Formula & Symmetry & Case & Theory & Remark & Result \\
\hline
gaseous GeMe3(SMe) & - & name: (methanethiolato)trimethylgermane & binary-encounter-Bethe (BEB) theory on G0W0 levels//ωB97X-D3(BJ) & not checked against measurements & 10 eV total electron ionisation (EI) cross-section 0.313 Å²; 12 eV total electron ionisation (EI) cross-section 1.36 Å²; 15 eV total electron ionisation (EI) cross-section 3.64 Å²; 20 eV total electron ionisation (EI) cross-section 8.69 Å²; 30 eV total electron ionisation (EI) cross-section 15.5 Å²; 50 eV total electron ionisation (EI) cross-section 20.3 Å² \\
Ag & Fm-3m, No. 225 & N bound to a monovacancy, vacancies in thermal equilibrium, N$_{2}$ partial pressure of 1 bar, neglecting compound formation & RPBE on rescaled r2SCAN geometries & not checked against measurements; a site further from the vacancy may bind it more & base-10 logarithm of the solid solubility of nitrogen at 100 °C in atoms per matrix atom -57.4; base-10 logarithm of the solid solubility of nitrogen at 400 °C in atoms per matrix atom -33.2; base-10 logarithm of the solid solubility of nitrogen at 800 °C in atoms per matrix atom -21.9 \\
low-density a-InGaZnO$_{4}$ (ρ = 5.53 g/cm³) & - & O atom (neighbours Ga at 1.90 Å (which has 5 O), In at 2.06 Å (5 O), In at 2.18 Å (6 O)), sample 6, generated by quenching, no defect introduced, smeared by 1 eV, energy axis anchored to the peak position measured for ZnO & r2SCAN with half a core hole & not checked against measurements; a learned potential made the glass & σ$_{peak}$ (O K-edge absorption, 1st of 2 peaks) 0.91 Mb; O K-edge absorption cross section at the 2nd of 2 peaks 1.02 Mb \\
gaseous Sb(NH2)2 & - & name: diamidoantimony & G0W0@ωB97X-D3(BJ)//ωB97X-D3(BJ) & not checked against measurements & ionisation energy of occupied level 1, counted from the highest, degenerate levels grouped 7.0 eV; ionisation energy of occupied level 2, counted from the highest, degenerate levels grouped 9.1 eV; ionisation energy of occupied level 3, counted from the highest, degenerate levels grouped 9.5 eV; ionisation energy of occupied level 4, counted from the highest, degenerate levels grouped 10.4 eV; ionisation energy of occupied level 5, counted from the highest, degenerate levels grouped 10.9 eV; ionisation energy of occupied level 6, counted from the highest, degenerate levels grouped 11.2 eV \\
Ni occupying an interfacial Ti site in the coherent C54 TiSi$_{2}$(001)/O-terminated α-quartz SiO$_{2}$(0001) heterostructure & - & replacing Ti at a distance of 1.8 Å from the interface plane, one solute per 0.59 nm², 1:1 surface-cell ratio, relative rotation 0.1°, SiO$_{2}$ under -2.9% and -3.4% strain, lattice constants a < b < c & DFT-r2SCAN & not checked against measurements; an idealized interface, with no sites tried inside the SiO2 & E$_{seg}$ relative to a substitutional site in bulk TiSi$_{2}$ (negative if bound) -1.19 eV \\
thermal ALD recipe for Mo$_{5}$Si$_{3}$ on silicon-terminated Mo$_{5}$Si$_{3}$(110) with Mo(N(CH$_{3}$)$_{2}$)4 dosed before Si$_{2}$H$_{6}$ & - & doses: 10 Pa for 2 s then 100 Pa for 10 s, with 5 s purges & a mean-field microkinetic model on optB88-vdW//rev-vdW-DF2 (worse than guessing on published processes) & this model missed its lab check; growth from the precursor alone may be false; the model has no sink for the precursor's carbon, so any that stays limits growth; saturation is unsure, as dense layers rebuild the surface; no growth of Mo5Si3, with solid C favoured; that may be false, as this functional puts deposition too far uphill & net per-cycle Mo growth at 100 °C 0.00 atoms/nm²; net per-cycle Si growth at 100 °C 0.00 atoms/nm² \\
hydrogenated amorphous silicon (a-Si:H) containing 10% hydrogen (H$_{12}$Si$_{108}$ supercell) & - & reaction Si-Si + CH3OH → Si-OCH3 + H-Si of one molecule with one Si-Si bond, at a representative 2.29 Å bond whose attacked Si binds 2 H and 2 Si and whose leaving Si binds 4 Si at 101°, 103° and 132° to the bond & rev-vdW-DF2 on r2SCAN+rVV10 geometries & barely checked against measurements; a learned potential made the glass; other bonds change too; probably about 0.2 eV too low, to judge by coupled cluster on molecules; the highest of 2 saddles; the attacked bond doesn't fully break; a higher saddle may lie on the way & transition-state energy above the molecule's lowest state beside the bond 1.57 eV \\
baddeleyite (ZrO$_{2}$) & - & titanium-vacancy pair (Ti$_\text{Zr}$–V$_\text{O}$), charge -1, spin 1/2, on the O site with 3 Zr at a mean 2.09 Å, about C1 symmetry, nucleus: Zr with 6 O at 2.04 to 2.29 Å, 3.36 Å from the atom with the most spin & PBEsol on HSE06 geometries & not checked against measurements; the sign means little, as η is near 1 & ⁹¹Zr quadrupole coupling constant C$_{Q}$ 31.1 MHz \\
initially bare TiN(100), with N replaced by 2 O at 8.4 per nm² & - & recoil ejection of Ti from the surface, 15.6 eV primary knock-on atom Ti, 0.61 Å deeper than the outermost atom, 4 Ti–O bonds to the slab, directed along the normal toward vacuum, 0.71 nm² cell, 0 K, one simulation & r2SCAN molecular dynamics & - & change in potential energy ΔU at t = 64.12 fs 10.29 eV; change in potential energy ΔU at t = 80.74 fs 11.35 eV; change in potential energy ΔU at t = 97.58 fs 11.56 eV; change in potential energy ΔU at t = 120.04 fs 12.17 eV; change in potential energy ΔU at t = 142.49 fs 12.65 eV; change in potential energy ΔU at t = 167.75 fs 12.72 eV \\
diamond cubic Si & Fd-3m & Ga on Si's site next to Te on Si's site, charge 0, spin 1/2, about C3v symmetry & DD-PBE0 on HSE06 geometries & the cell is far too small for this state; sensitive to the k-mesh & spin population summed over all Ga atoms 0.02 electrons; spin population summed over all Si atoms 0.96 electrons; spin population summed over all Te atoms 0.03 electrons \\
Ta2C & P-3m1 & interstitial Pt & optB86b-vdW on r2SCAN geometries & not checked against measurements & solution energy of Pt relative to bulk Pt 4.99 eV \\
Cl on O's site in amorphous In-Ga-Zn oxide (In:Ga:Zn = 3:2:1) & - & at an O site originally bonded to Ga at 1.88 Å, Ga at 1.89 Å, In at 2.25 Å, In at 2.29 Å & HSE06 (relaxed in HSE06) & a learned potential made the glass; not checked against measurements; one site in one model; includes a lasting rearrangement of the glass & incorporation energy of ½Cl$_{2}$ into the O vacancy (initial charge 0, final charge +1, Fermi energy at the CBM, negative if exothermic) -1.57 eV; incorporation energy of ½Cl$_{2}$ into the O vacancy (initial charge +2, final charge +1, Fermi energy at the CBM, negative if exothermic) -2.04 eV \\
β-Ga$_{2}$O$_{3}$ & - & sulfur-vacancy pair (S$_\text{O}$–V$_\text{Ga}$), with the Ga site 4-coordinated by O (⟨d⟩ = 1.84 Å) and the O site 3-coordinated by Ga (⟨d⟩ = 1.91 Å), net spin moment 1 μ_B at q = -2, 0 μ_B at q = -3 & DFT-r2SCAN & one charge is never the lowest (negative U); this method missed its lab check & charge-state transition level (2-/3-) referenced to the VBM 2.19 eV; charge-state transition level (2-/3-) under the CBM 0.83 eV \\
hexagonal SiC (4H, P6₃mc) containing 3.8×10²⁰ Te atoms/cm³ in place of 0.781% of the C atoms & - & neutral periodic dopants at a hexagonal site (4 Si neighbours), undoped r2SCAN lattice, m site symmetry, no spin-orbit & DFT-r2SCAN & not checked against measurements; another form is close in energy, and other methods may prefer it & ΔE$_{V}$ on doping (host-core aligned) 0.023 eV; spectral weight P$_{Km}$(k) of the valence band edge state 95 %; Te contribution to the valence band maximum 7.6 %; shift of the conduction band minimum on doping, referenced to the host atomic cores -0.025 eV; Bloch character retained by the conduction band edge 81 %; percentage contribution of tellurium to the conduction band minimum (CBM) 1.5 % \\
clean h-La$_{2}$O$_{3}$(0001) surface & - & ordered monolayer of the amine C12H27N (R-NH2 → RNH2*, R = dodecyl), areal density 3.74 nm⁻², 2-molecule supercell & BEEF-vdW on rev-vdW-DF2 geometries & this kind of calculation missed its lab check; such changes were mostly too negative & work function change upon coating (vacuum level shift, no band bending) -1.13 eV \\
S substituting for O near the interface of amorphous Al$_{2}$O$_{3}$ on single-layer MoS$_{2}$ & - & z = 3.6 Å into a-Al$_{2}$O$_{3}$ (z = 0 at interface 1), bonding neighbors: 3 Al & HSE06+D3(BJ) & one site in one model; includes a wider rearrangement of the stack; not converged with the cell's size; this method missed its lab check & effective correlation energy U for defect charge q = +1 -0.58 eV \\